CoFeTa4 (I422, No. 97) / r2SCAN / a: 6.043 Å / c: 5.052 Å / ρ: 15.09 g/cm^3 / average nearest-neighbor distance: 2.569 Å / shortest interatomic distance d_min: 2.526 Å